First-principles data

rev-vdW-DF2 gives Pt₅S₃Se₆Te [#156] an a-axis length of 3.761 Å, a cell parameter along the c axis of 24.56 Å, a density ρ of 9.235 g/cm3 and an average nearest-neighbour interatomic distance of 2.512 Å. MACE-MPA-0 (machine-learned potential) gives BiInLi₂Br₆ [#148] (remark: without LO-TO splitting) a highest optical phonon frequency at Γ of 247 cm-1.